Calculated properties

With RPBE, we obtain for the 1T-PdS2 (0001) surface a RPBE adsorption energy of O of 1.592 eV, a RPBE Ead(OOH) of 4.99 eV and a RPBE adsorption energy of O relative to that of OOH of -3.40 eV.
Calculations on the (10-1) surface of CuNbTe2 [P21/m] with RPBE yield a RPBE adsorption energy of O of 0.017 eV, a RPBE Ead(OOH) of 3.31 eV and a RPBE adsorption energy of O relative to that of OOH of -3.29 eV.
With RPBE, we obtain for Pr2Sn3Bi [Amm2] a RPBE adsorption energy of O of -1.06 eV, a RPBE Ead(CO) of -0.59 eV and a RPBE adsorption energy of O relative to that of CO of -0.47 eV.
Calculations on the (201) surface of Ce2GdSi2 [P4/mbm] with RPBE yield a RPBE adsorption energy of O of -3.064 eV.
Calculations on the marcasite-type CuSe2 (010) surface with RPBE yield a RPBE adsorption energy of O of 2.27 eV.
Calculations on La2SnTe [C2/c] with RPBE (remark: −1.15 eV on another face) yield a RPBE adsorption energy of O of -0.91 eV.
With RPBE, we obtain for the Fe2Rh2Ga (01-15) surface [R-3m, #166] a RPBE adsorption energy of O of -0.139 eV.
With RPBE, we obtain for the Sm4RhCu3 (001) surface [Pmm2, #25] a RPBE adsorption energy of O of -2.01 eV, a RPBE Ead(CO) of -1.25 eV and a RPBE adsorption energy of O relative to that of CO of -0.76 eV.
Calculations on the (121) surface of MoCr4 [I4/m] with RPBE yield a RPBE adsorption energy of O of -1.63 eV, a RPBE adsorption energy of C of 1.18 eV and a RPBE adsorption energy difference E_ads(C) − E_ads(O) of 2.81 eV.
Calculations on the Nd4Ni7In8 (010) surface [Cmmm, #65] with RPBE yield a RPBE adsorption energy of O of -1.01 eV, a RPBE adsorption energy of C of 3.03 eV and a RPBE adsorption energy difference E_ads(C) − E_ads(O) of 4.04 eV.
Calculations on the TiNb2C2 (10-1) surface [C2/c, #15] with RPBE yield a RPBE adsorption energy of O of -2.603 eV.
With RPBE, we obtain for the GdCo2B2C (112) surface [I4/mmm, #139] a RPBE adsorption energy of O of -1.146 eV.
Calculations on Nb3Al2 [P4/mbm, #127] with RPBE yield a RPBE adsorption energy of O of -2.446 eV.
With RPBE, we obtain for the TcFeSi (11-20) surface [P3m1, #156] a RPBE adsorption energy of O of -0.49 eV, a RPBE adsorption energy of C of 1.91 eV and a RPBE adsorption energy difference E_ads(C) − E_ads(O) of 2.402 eV.
With RPBE, we obtain for Cs2Au3Sn2 [P2_1/c, #14] (remark: relaxed again to a volume 11% larger than its try's) a RPBE adsorption energy of O of 0.65 eV, a RPBE Ead(OH) of -0.48 eV and a RPBE adsorption energy of O relative to that of OH of 1.13 eV.
Calculations on the ScCd5 (010) surface [Cmmm, #65] with RPBE (remark: relaxed again to a volume 9% larger than its try's) yield a RPBE adsorption energy of O of -0.22 eV, a RPBE Ead(CO) of -0.01 eV and a RPBE adsorption energy of O relative to that of CO of -0.21 eV.